Formula	Symmetry	Case	Method	Remark	Formation energy E_f [eV]
Zr5AlSn2 intermetallic	C2/c, #15	neutral point defect Sn_Zr (15-fold site), 32-atom cell, from the pure elements	PET-OMAD-S (machine-learned potential)	-	0.66
CoNiInSb (cobalt nickel indium antimonide)	Pmma, #51	neutral point defect Co_In, 32-atom cell, from the pure elements	PBEsol	-	1.70
Ag5Cu intermetallic	P4/mmm, #123	neutral point defect Ag_i, 24-atom cell, Cu-rich	HSE06	doubtful: it includes the strain energy of another functional's geometry	2.44
TiMo2Pt intermetallic	P42/mmc, #131	neutral point defect V_Mo, 32-atom cell, from the pure elements	mBEEF	doubtful: it includes the strain energy of another functional's geometry	2.46
In7AlAs8 (indium aluminum arsenide)	R3m, #160	neutral point defect V_In (site 5 of 7), 48-atom cell, from the pure elements	PBEsol	doubtful	3.14
HfTa3Si2 (hafnium tantalum silicide)	Fmm2, #42	neutral point defect Hf_Ta (next to 4 Hf, 4 Si and 7 Ta), 36-atom cell, from the pure elements	MS0	doubtful: it includes the strain energy of another functional's geometry	-0.36
In4Al3PAs6	R3m	neutral As vacancy (site 4 of 6), 42-atom cell, from the pure elements	r²SCAN+D3(BJ)-ATM	doubtful: it includes the strain energy of another functional's geometry	2.62
Hg5MgSeTe5	P1, #1	neutral point defect V_Hg (site 1 of 5), 36-atom cell, from the pure elements	r²SCAN+D3(BJ)-ATM	-	1.68
PSiTe2Y4	P2/m, #10	neutral point defect C_i, 32-atom cell, from the pure elements	PBEsol	-	1.69
Sc3GaAl2N6	P-3m1	neutral Ga-on-Sc antisite (site 2 of 2), 48-atom cell, from the pure elements	SevenNet-0 (machine-learned potential)	-	3.67
Pd12Ag3Ge (palladium silver germanide)	P4/mmm, #123	neutral point defect Ge_Ag (site 2 of 2), 32-atom cell, from the pure elements	r²SCAN+SOC	doubtful: it includes the strain energy of another functional's geometry	-1.73
ZrAuGa intermetallic	P3m1, #156	neutral point defect Au_Zr, 54-atom cell, from the pure elements	r²SCAN+SOC	doubtful: it includes the strain energy of another functional's geometry	2.70
La2Pd4NiSb3 (lanthanum palladium nickel antimonide)	P-4m2, #115	neutral point defect V_La, 30-atom cell, from the pure elements	r2SCAN	-	4.43
CaHfCu4Al2 intermetallic	P-6m2, #187	neutral point defect V_Hf, 32-atom cell, from the pure elements	PBEsol	doubtful	2.32
Ag2Al intermetallic	P-62m, #189	neutral point defect Al_Ag (12-fold site), 27-atom cell, Al-rich	PBEsol	-	0.42
Sc12GaAl3 intermetallic	P4/mmm, #123	neutral point defect V_Sc (site 3 of 5), 32-atom cell, from the pure elements	optPBE-vdW	doubtful: it includes the strain energy of another functional's geometry	1.47
Pd3Se (palladium selenide)	P1, #1	neutral point defect V_Pd (9-fold site), 32-atom cell, Se-rich	r²SCAN+rVV10	-	0.55
HfTa5C6 (hafnium tantalum carbide)	P4/mmm, #123	neutral point defect V_Ta (site 1 of 3), 48-atom cell, from the pure elements	BEEF-vdW	doubtful: it includes the strain energy of another functional's geometry	3.92
MoNi2Si2 (molybdenum nickel silicide)	P4/mbm, #127	neutral point defect Ni_Mo, 30-atom cell, from the pure elements	mBEEF	doubtful: it includes the strain energy of another functional's geometry	0.65
CaCo4P2 (calcium cobalt phosphide)	P42/mnm, #136	neutral point defect V_P, 28-atom cell, from the pure elements	r2SCAN	doubtful: the cells may be in different spin or electronic states, so their differences needn't come from the stated change	2.89
LaAuAs (lanthanum gold arsenide)	P3m1, #156	neutral point defect V_La, 27-atom cell, from the pure elements	r²SCAN+SOC	doubtful: it includes the strain energy of another functional's geometry	3.34
Zn3Al2Sn3N8 (zinc aluminum tin nitride)	P-4, #81	neutral point defect Al_i, 32-atom cell, from the pure elements	r²SCAN+D3(BJ)	-	3.43
YRhAl5	P4/mmm	neutral Rh vacancy, 56-atom cell, from the pure elements	HSE06	doubtful: it includes the strain energy of another functional's geometry	4.48
As5Ga6InP2	Cm, #8	neutral point defect Ga_P (next to 2 Ga and 2 In), 28-atom cell, from the pure elements	r2SCAN	-	2.39
NbS7SeW3	Cm, #8	neutral point defect S_i, 24-atom cell, from the pure elements	vdW-DF3-opt1	doubtful: it includes the strain energy of another functional's geometry	2.23
V3Mo3Sn2 intermetallic	R32, #155	neutral point defect Mo_Sn, 32-atom cell, from the pure elements	PBEsol	-	0.74
C2MgSSc4	P-6m2, #187	neutral point defect V_S, 32-atom cell, from the pure elements	r²SCAN+rVV10	-	4.83
VIr2Co intermetallic	P4/mmm, #123	neutral point defect Vac_Ir, 32-atom cell, from the pure elements	r²SCAN-L	doubtful: it includes the strain energy of another functional's geometry	2.68
Fe7B3 (iron boride)	P63mc, #186	neutral point defect B_Fe (site 1 of 3), 40-atom cell, Fe-rich	MACE-MPA-0 (machine-learned potential)	doubtful	2.69
AlAs7In7P	Pmm2, #25	neutral point defect V_In (site 4 of 7), 32-atom cell, from the pure elements	LDA	doubtful: it includes the strain energy of another functional's geometry	3.79
SnSi6	Cm	neutral Sn vacancy (site 1 of 2), 42-atom cell, Sn-rich	vdW-DF2	doubtful: it includes the strain energy of another functional's geometry	0.49
Hf2RhNiCu2Al2	P-4m2	neutral Ni vacancy, 32-atom cell, from the pure elements	PBEsol	-	1.75